When CdPd<sub>7</sub>Si<sub>4</sub> (No. 8) (dopants far apart) is calculated with PBE (remark: doubtful: the cells may differ in a second way, such as a distortion that only some of them made, so their differences needn't come from the stated change), the mean density of states in a window of roughly ±0.4 eV centred on E<sub>F</sub> is 0.315 states/eV per atom. When Zn substituting for Al (site 2 of 3) in D023 ZrAl3 (I4/mmm) (8.33% Zn) is calculated with LDA, the mean density of states in a window of roughly ±0.4 eV centred on E<sub>F</sub> is 0.279 states/eV per atom.